Q: What does r2SCAN meta-GGA give for an O vacancy near the interface of La-doped HfO2/SiO2 on Si(001) (0.3 Å into the amorphous SiO2 from interface 3, the second interface of SiO2 with HfO2, total charge +1, reaction: H in the O vacancy → the vacancy + H on a nearby anion) (remark: one path at one site in one model; not checked against measurements)?
A: The barrier for the forward reaction is 2.37 eV, the reverse barrier is 0.27 eV and the reaction energy, ΔE is 2.10 eV.

Task: estimate the HSE06+D3(BJ) result for an O vacancy near the interface of amorphous HfO2 on monolayer WS2 (3.2 Å into the amorphous HfO2 from interface 1, total charge +1, reaction: H in the O vacancy → the vacancy + H on a nearby anion) (remark: one path at one site in one model; not checked against measurements).
Answer: barrier for the forward reaction 2.43 eV

Task: estimate the HSE06 hybrid DFT result for a Si dangling bond (backed by three Si, a centre of the Pb family) near the interface of SiO2/Si(001) interface (model 2) (1.2 Å into the Si from interface 2, total charge 0, reaction: Si-H + H2O → Si-OH + H2) (remark: one path at one site in one model; a route with other bond changes is lower; not checked against measurements).
Answer: barrier for the forward reaction 1.89 eV and reverse barrier 2.11 eV

Q: What does r2SCAN+rVV10 give for an O vacancy near the interface of SiO2 on Si0.5Ge0.5(001) strained to Si (0.9 Å into the Si0.5Ge0.5 from interface 1, total charge 0, reaction: Si-Si + H2 → Si-H + H-Si) (remark: one path at one site in one model; the reactants have a lower arrangement; not checked against measurements)?
A: The barrier for the forward reaction is 1.40 eV and the reaction energy, ΔE is -0.63 eV.

Q: What does r2SCAN+rVV10 give for an O vacancy near the interface of amorphous HfO2 on amorphous In2O3 (1.0 Å into the amorphous HfO2 from interface 1, total charge 0, reaction: the O vacancy + H2 → 2 H on its cations) (remark: one path at one site in one model; an end point may not be fully relaxed; may include a change elsewhere in the stack; more than one step, with one saddle converged; not checked against measurements)?
A: The barrier for the forward reaction is 0.17 eV.

Q: What does r2SCAN+rVV10 give for a dangling bond of N3≡Ga• type near the SiO2 interface with both polar faces of Al0.25Ga0.75N (0.6 Å into the Al0.25Ga0.75N from interface 1, the metal face, (0001), of Al0.25Ga0.75N against SiO2, total charge 0, reaction: Ga• + HCl → Ga-Cl + H) (remark: one path at one site in one model; the released atom ends up bonded, not free; an end point may not be fully relaxed; may include a change elsewhere in the stack; more than one step, with one saddle converged; the path dips below its start; not checked against measurements)?
A: The barrier for the forward reaction is 0.37 eV.

Q: What does r2SCAN meta-GGA give for a Ge dangling bond (backed by two Ge and one Si) near the interface of SiO2 on relaxed Si0.25Ge0.75(001) (0.5 Å into the Si0.25Ge0.75 from interface 2, total charge +1, reaction: Ge-H + H in a bond of the channel → bare Ge + H2) (remark: one path at one site in one model; the reactants have a lower arrangement; the same calculation in HSE06 missed its lab check)?
A: The barrier for the forward reaction is 0.96 eV and the reaction energy, ΔE is 0.14 eV.

Task: estimate the HISS result for a Si dangling bond (backed by three Si, a centre of the Pb family) near the interface of Si4O5N2/Si(001) (0.9 Å into the Si from interface 1, total charge 0, reaction: Si-H + HF → Si-F + H2) (remark: one path at one site in one model; the reactants have a lower arrangement; not checked against measurements).
Answer: barrier for the forward reaction 1.52 eV and reaction energy, ΔE -0.60 eV